Simulation summary

tetragonal RbInH₄ (I4₁/a) was studied in r2SCAN meta-GGA, where its magnetization M equals 0.00 μB per atom. KTaS3 (P21) was studied in r²SCAN+rVV10, where its average volume per atom equals 24.8 Å³ per atom. Within HSEsol, defect chalcopyrite ZnGa2S4 (I-4) is found to have a heat of formation of -0.88 eV per atom. Within DFT (PBE), cubic KMnMoF₆ (F4̄3m) is found to have a magnetization M of 0.22 μB per atom.